First-principles data

Calculations on an O atom (neighbours In at 2.06 Å (which has 5 O), In at 2.09 Å (5 O), In at 2.13 Å (6 O)) in underdense amorphous InGaZnO4 of density 4.75 g/cm³ (defect-free, quenched sample 3, rearranged to a lower form, 1 eV broadening, energy scale calibrated to ZnO's measured peak) with r2SCAN with half a core hole (remark: such values missed their lab check; a learned potential made the glass) yield an E_onset (O K-edge, σ = 0.25 Mb) of 530.97 eV, a centroid energy of the O K-edge absorption spectrum between 528 and 548 eV of 538.47 eV, an O K-edge XANES peak energy (peak 1 of 2) of 533.5 eV and an energy position of oxygen K-edge XANES peak 2 of 2 of 539.7 eV.